| Crystal | Space group | System | Functional | Remark | Result |
|---|---|---|---|---|---|
| reaction NiCp2(g) + 2 SiH4(g) → NiSi2(s) + 2 CpH(g) + 3 H2(g) | - | - | RPBE//rev-vdW-DF2 | this method missed its lab check, putting depositions too far uphill | ΔE_rxn (electronic) -1.91 eV; Gibbs reaction energy at 200 °C, all gases at 1 bar each -2.93 eV; Gibbs reaction energy at 300 °C, all gases at 1 bar each -3.14 eV; Gibbs reaction energy at 400 °C, all gases at 1 bar each -3.36 eV |
| clean (110) surface of NiAl | - | surface Al atom (bonded to 6 Ni and 4 Al, and to Mg of the adsorbate; 0.1 Å below the adsorbate-free surface's top heavy atom) beside intact adsorbed MgCp2, coverage 1.08 per nm² | r2SCAN on r2SCAN+rVV10 geometries | partly dissociated, with a bond stretched by over 18% | Bader effective charge of aluminum in the ground state 1.50 e; Bader charge on Al in the core-hole state, including the charge of the hole -0.20 e |
| 3C-carborundum | - | oxygen substituting for carbon, charge +2, no free-carrier scattering, 1e20 defects/cm³ | r2SCAN + T-matrix and Boltzmann transport | this method missed its lab check on dopants that give free carriers; the defect's scattering is probably a little low | defect contribution to the mean phonon scattering rate at 2 THz 0.17 ns⁻¹; defect contribution to the mean phonon scattering rate at 3 THz 1.1 ns⁻¹; defect contribution to the mean phonon scattering rate at 4 THz 6.2 ns⁻¹; defect contribution to the mean phonon scattering rate at 6 THz 270 ns⁻¹; defect contribution to the mean phonon scattering rate at 8 THz 49 ns⁻¹; defect contribution to the mean phonon scattering rate at 12 THz 60 ns⁻¹ |
| 0.25 ML O(hcp)/Ru(0001)-(2×2) | - | C atom (in C2H5Zn; bonded to 3 H and C) of the adsorbed product of the step ZnEt2 → ZnEt* + Et*, coverage 0.99 per nm² | r2SCAN ΔSCF on r2SCAN+rVV10 geometries | not checked against measurements; the product may have lower forms | initial-state part of the C 1s shift (relative to C bonded to 3 H and C in gaseous ZnEt2, after adding the adsorbate-free surface's work function) 0.69 eV |
| rutile TiO₂ with 2 Al_Ti and 1 V_O per 8-f.u. cell | - | lowest arrangement found, (100) film at -2% biaxial strain, space group P1, the ideal rutile cell's axes, single domain at 0 K and fixed strain | LDA | the same calculation in r2SCAN+rVV10 missed its lab check; undoped rutile TiO2 comes out much too soft | through-thickness large-signal dielectric constant κ for a ±1 MV/cm field swing 35.1; change in out-of-plane polarization from 0 to 1 MV/cm, for the stiffer sign of the field 2.82 μC/cm2; energy density ∫E dP on charging to 1 MV/cm in the stiffer of the two out-of-plane directions 1.39 J/cm³ |
| aluminium | Fm3̄m | cleavage along a (111) plane doped with Mg at Al sites, 3.63 Mg per nm² or 1 per 4 primitive cells of the plane, neutral cell, cut between atomic planes 2.30 Å apart | PBEsol on rescaled r2SCAN geometries | the same calculation in r2SCAN missed its lab check | change in relaxed work of separation per Mg atom (bulk-to-surface segregation energy, negative if embrittling) -0.31 eV; relative change in relaxed W_sep vs. the pure crystal -9.0 % |
| carbon | Fd3̄m | nitrogen at an interstitial site, charge 0, spin 1/2, about C2v symmetry, nucleus: C with 4 C at 1.50 to 1.55 Å, 2.22 Å from the atom with the most spin, mean of 4 alike | r2SCAN on HSE06 geometries | in a test radical the isotropic part was over 25% off the all-electron value | A_iso(¹³C) 40.2 MHz; ¹³C anisotropic hyperfine parameter b (A∥ = a + 2b) 3.81 MHz |
| cleavage of adsorbed SiH₂CH₃ into adsorbed SiHCH₃ and one H adatom on the Si-terminated (021) face of TiSi₂ in the C49 structure (lattice constants ordered a < c < b) | - | - | RPBE//rev-vdW-DF2 | not checked against measurements | surface reaction energy ΔE, each adsorbate in its own cell -0.02 eV |
| bare Mo(110) | - | one impact of a neutral 5 eV H atom, incident along the normal, aimed at a point 0.1 Å from the highest Mo atom, on a line that passes 0.10 Å from Mo at the top and 1.47 Å from Mo 2.1 Å below the top, slab at 0 K, at the moment of the greatest force on the projectile | PBEsol on r2SCAN geometries | not checked against measurements; one trajectory, not a mean; leaves out the loss to the electrons, which may be larger | potential energy relative to the slab at rest and the projectile at infinity 4.86 eV |
| amorphous SiO₂ with 4.1×10¹⁴ OH/cm² | - | bis(ethylcyclopentadienyl)ruthenium adsorbed on a full inhibitor layer of acetic acid (bound by AcOH + OH* → C2H3O2* + H2O; 3.4 per nm²), less one molecule per cell,, 1.45 nm² cell | transition-state theory on optB88-vdW//r2SCAN+rVV10 | not checked against measurements; one patch of a glass that a learned potential made; the slab has a lower form; with estimated vibrations | Arrhenius activation energy for molecular desorption (250 °C) 0.91 eV; lg(k_des/s⁻¹), molecular desorption, T = 150 °C 7.3; lg(k_des/s⁻¹), molecular desorption, T = 250 °C 9.4; lg(k_des/s⁻¹), molecular desorption, T = 350 °C 10.8 |
| Cu–CH₃ bond cleavage in adsorbed Cu(CH₃), giving Cu* + CH₃*, on Cu(111) | - | - | optB88-vdW//rev-vdW-DF2 | the same calculation in rev-vdW-DF2 missed its lab check | activation energy from the adsorbed reactant 0.51 eV |
| low-density amorphous InGaZnO₄ (4.75 g/cm³) | - | O atom (neighbours Zn at 1.95 Å (which has 4 O), Zn at 2.00 Å (4 O), Zn at 2.05 Å (4 O), In at 2.06 Å (6 O)), defect-free, quenched sample 3, 1 eV broadening, energy scale calibrated to ZnO's measured peak | r2SCAN with a full core hole | not checked against measurements; a learned potential made the glass | X-ray absorption cross-section σ at O K-edge peak 1 of 5 0.92 Mb; peak absorption cross section at the oxygen K edge (2nd peak out of 5) 0.93 Mb; O K-edge NEXAFS cross section at the 3rd of 5 maxima 0.69 Mb; maximum cross-section of the 4th of 5 peaks in the O K-edge absorption spectrum 0.48 Mb; maximum cross-section of the 5th of 5 peaks in the O K-edge absorption spectrum 0.39 Mb |
| the gas-phase reaction GeH3(OtBu) → GeH2(OtBu) + H | - | - | CCSD(T)//PBE0-D3(BJ) | - | reaction enthalpy for bond cleavage at 298 K 350.0 kJ mol⁻¹ |
| the gas-phase dissociative ionization e⁻ + Ni(MeCp)H → Ni(MeCp) + H⁺ + 2 e⁻ | - | - | B2GP-PLYP-D3(BJ)//ωB97X-D3(BJ) | not checked against measurements | thermochemical onset at 0 K 15.83 eV |
| (0001) face of beta-Si₃N₄ bearing 6.0 NH₂ and 6.0 NH species per square nanometre | - | Cl atom (bonded to Al; accepting 2 H bonds from N) of intact adsorbed AlMe2Cl, coverage 0.67 per nm² | PBEsol ΔSCF on r2SCAN+rVV10 geometries | not checked against measurements | core-level Cl 2p3/2 binding-energy shift (relative to Cl bonded to Al in gaseous AlMe2Cl) -2.75 eV |
| gaseous Mo(iPrCp)2H | - | name: hydridobis(isopropylcyclopentadienyl)molybdenum | binary-encounter-Bethe (BEB) theory on Hartree-Fock orbitals with an ωB97M-V threshold | not checked against measurements; Hartree-Fock's electronic state may differ from DFT's | total electron-impact ionization cross section at 8 eV 0.429 Å²; total electron-impact ionization cross section at 10 eV 1.46 Å²; total electron-impact ionization cross section at 12 eV 3.51 Å²; total electron-impact ionization cross section at 15 eV 7.48 Å²; total electron-impact ionization cross section at 20 eV 16.5 Å²; total electron-impact ionization cross section at 30 eV 29.8 Å² |
| tantalum(III) nitride | Fm3̄m | in shear on (111) along [11-2], other stresses relaxed | r2SCAN | in r2SCAN the structure is unstable, or nearly so, even before it's strained | ΔV/V_0 at shear strain γ = 1.4% 0.0 %; ΔV/V_0 at shear strain γ = 3.5% 0.0 %; ΔV/V_0 at shear strain γ = 7% 0.2 %; ΔV/V_0 at shear strain γ = 8.8% 0.3 %; ΔV/V_0 at shear strain γ = 9.6% 0.4 %; ΔV/V_0 at shear strain γ = 10.5% 0.4 % |
| AlN(101̄0) with one NH₂ adsorbed at each top-layer Al site and one H at each top-layer N site | - | surface N atom (bonded to 2 H and Al, and to Al of the adsorbate; donating 2 H bonds to N; level with the adsorbate-free surface's top heavy atom) beside the adsorbed product of the step N-H* + AlMe2Cl → N-AlMeCl* + CH4, coverage 1.08 per nm² | r2SCAN+rVV10 | the product may have lower forms | shortest N-H bond distance 1.02 Å; d_max(N–H) 1.03 Å; interatomic distance between bonded N and Al atoms 1.89 Å; r(N_surf–Al_ads) 1.93 Å; closest H···N contact among donated hydrogen bonds 2.12 Å |
| reaction 2 Co(CH2CHCH2)(CO)3(g) + 9 AlH3(N(CH3)3)(g) → Co2Al9(s) + 9 N(CH3)3(g) + 2 CH3CHCH2(g) + 6 CO(g) + 25/2 H2(g) | - | - | optB88-vdW//rev-vdW-DF2 | this method missed its lab check, putting depositions too far uphill | ΔE_rxn (electronic) 2.09 eV; Gibbs reaction energy at 200 °C, all gases at 1 bar each -9.71 eV; Gibbs reaction energy at 300 °C, all gases at 1 bar each -12.00 eV; Gibbs reaction energy at 400 °C, all gases at 1 bar each -14.30 eV |
| clean Si-Co-Si trilayer-terminated CoSi₂(111) | - | O atom (bonded to H and C, and to Si of the surface) of intact adsorbed iPrOH, coverage 0.91 per nm² | r2SCAN ΔSCF on r2SCAN+rVV10 geometries | not checked against measurements | core-level O 1s binding-energy shift (relative to O bonded to H and C in gaseous iPrOH, after adding the adsorbate-free surface's work function) 0.82 eV; initial-state part of the O 1s shift (relative to O bonded to H and C in gaseous iPrOH, after adding the adsorbate-free surface's work function) 3.90 eV; final-state (screening) part of the O 1s shift (relative to O bonded to H and C in gaseous iPrOH, after adding the adsorbate-free surface's work function) -3.08 eV |
| gas-phase ion-pair formation e⁻ + InMe2F → InMeF⁺ + CH3⁻ + e⁻ | - | - | r2SCAN-D4//ωB97X-D3(BJ) | not checked against measurements | thermochemical onset at 0 K 9.76 eV |
| otherwise clean GaN(101̄0) surface | - | reaction Al(CH3)2* → AlCH3* + CH3* (decomposition of an adsorbed fragment; the group's CH3 moves to a surface Ga atom that is three or more bonds from its site, and its Al atom bonds to a surface N atom that is two bonds from its site) at two bonded surface atoms (Ga-H and N-Al(CH3)2), 1.32 nm² cell | r2SCAN+rVV10 | - | zero-point energy correction to the reaction energy 0.01 eV |
| amorphous In-Zn-O with In:Zn = 1:1 | - | In atom (neighbours O at 2.10, 2.11, 2.12, 2.13 and 2.16 Å; H at 2.09 Å; nearest metal Zn at 3.10 Å; 2.09 Å from the defect) at interstitial H (charge 0; as H on metal; nearest metals Zn at 1.7 Å, In at 2.1 Å, Zn at 2.4 Å, Zn at 2.9 Å and In at 3.0 Å) | LAK on r2SCAN geometries | a learned potential made the glass; the structure isn't a minimum in HSE06; the isotropic part lacks core polarization; this form is never the stable one in HSE06 | ¹¹⁵In isotropic hyperfine coupling constant -182 MHz; principal value of A(¹¹⁵In) with the smallest magnitude -158 MHz; intermediate-magnitude principal value of the ¹¹⁵In hyperfine tensor -194 MHz; largest-magnitude principal value of the ¹¹⁵In hyperfine tensor -195 MHz |
| gaseous Ir(hfac)(CO)2⁻ | - | doublet, anion of: dicarbonyl(hexafluoroacetylacetonato)iridium | ωB97X-D3(BJ) | - | Hirshfeld charge of the iridium atom 0.13 e; Hirshfeld charge on the hexafluoroacetylacetonato ligand -0.97 e; Hirshfeld charge q(CO) of each carbonyl ligand -0.08 e; net Hirshfeld spin population at the Ir site 0.01; Hirshfeld spin population on the hexafluoroacetylacetonato ligand 0.98; ρ_spin per CO ligand (Hirshfeld) 0.01 |
| single Li atom on suspended single-layer 1T-SnS₂ with one V_S in the top face | - | - | r2SCAN+rVV10 | not checked against measurements | E_b(top→bottom) through the sheet, referenced to the landing site 1.47 eV; permeation barrier through the sheet from the lower side, relative to the adsorption site where the atom lands 2.11 eV |
| amorphous In-Ga-O with In:Ga = 1:2 | - | In atom (bonded to 5 O; 2.74 Å from the defect) at an O vacancy holding one H (charge +1; as H on metal; the missing O was bonded to 2 In and 2 Ga; nearest metals Ga at 1.8 Å, Ga at 2.2 Å, In at 2.3 Å, In at 2.7 Å and Ga at 3.5 Å) | HSE06 on r2SCAN geometries | such values missed their lab check, which had only other elements; a learned potential made the glass; includes a lasting rearrangement of the glass | ¹¹⁵In nuclear quadrupole coupling constant (C_Q) 503 MHz |
| adjacent V_W + H_ads pair (substitutional vanadium plus adatom) in freestanding 1L-WS₂ (2H) | - | - | dielectric-dependent range-separated hybrid r2SCAN | a charge is only barely stable | ground-state charge for electron chemical potential at midgap 0.00 e; maximum stable defect charge q_max 1 e; q_min (stable charge states) -1 e |
| water-solvated [Al(SO₄)(OH)(H₂O)₄] complex | - | octahedral, singlet, ligand bound by 1 sulfuryl O; ligand, in any protonation state: sulfate | B3LYP-D4/C-PCM with no outer waters | - | bond length from Al to the ligand's sulfuryl O 1.874 Å; bond length R(Al–OH) 1.774 Å; minimum Al–O(H2O) bond distance 1.960 Å; longest Al–water bond distance 1.981 Å |
| O vacancy near where SiO₂ meets the (11̄00) face of 4H-SiC | - | 1.2 Å into the amorphous SiO2 from interface 2, at a site bonded to 2 Si | TASK | one site in one model; shallow levels aren't counted; the defect moves or rebonds away from this site | equilibrium charge state for E_F = E_VBM of 4H-SiC 0.00 e; q(E_F = E_C), 4H-SiC -2 e |
| the gas-phase dissociative ionization e⁻ + InMe2(PH3) → InMe2 + PH3⁺ + 2 e⁻ | - | - | CCSD(T)//ωB97X-D3(BJ) | not checked against measurements | thermochemical onset at 0 K 10.04 eV |
| SiH2(NEt2)2 adsorbed on Si(111), with one H on each top Si atom | - | coverage 0.65 per nm², intact | r2SCAN+rVV10 | not checked against measurements | binding energy to the surface (negative if bound) -0.52 eV |
| C₂H₄/α-Al₂O₃(0001) (clean surface) | - | coverage 0.73 per nm², intact | r2SCAN+rVV10 | - | binding energy to the surface (negative if bound) -0.91 eV |